DFT results

When Al$_2$Tm (#227) is calculated with DFT (r2SCAN), the interband ε2 (3 eV) is 15 and the interband ε2 (5 eV) is 7.3.

We ran DFT (r2SCAN) on D022-Al$_3$Mg and found that its interband ε2 (3 eV) is 7.3 and its interband ε2 (5 eV) is 1.3.

We ran DFT (r2SCAN) on SnHg$_3$Ba$_2$ (#8) and found that its interband ε2 (0.5 eV) is 25, its interband ε2 (0.75 eV) is 25, its interband ε2 (1 eV) is 25, its interband ε2 (1.25 eV) is 33, its interband ε2 (1.5 eV) is 26 and its interband ε2 (2 eV) is 20.

When PtSrAsO$_6$ (#149) is calculated with DFT (r2SCAN), the interband ε2 (3 eV) is 1.0 and the interband ε2 (5 eV) is 5.2.

We ran DFT (r2SCAN) on CuPtSi (#62) and found that its interband ε2 (3 eV) is 11 and its interband ε2 (5 eV) is 8.9.

We ran DFT (r2SCAN) on ScHfNi4Ga2 (P-6m2) and found that its interband ε2 (3 eV) is 13 and its interband ε2 (5 eV) is 9.2.

When Ga$_2$Mg$_3$Ba$_2$ (#12) is calculated with DFT (r2SCAN), the interband ε2 (3 eV) is 13 and the interband ε2 (5 eV) is 3.0.

We ran DFT (r2SCAN) on Mo2GaC MAX phase (P63/mmc) and found that its interband ε2 (0.5 eV) is 41, its interband ε2 (0.75 eV) is 24, its interband ε2 (1 eV) is 27, its interband ε2 (1.25 eV) is 40, its interband ε2 (1.5 eV) is 30 and its interband ε2 (2 eV) is 12.